First-principles data

When Y substituting for Zr in ZrVB4 in P6/mmm (1 in 4) is calculated with HISS, the D(E) averaged from about 0.4 eV below to about 0.4 eV above EF is 0.201 states/eV per atom.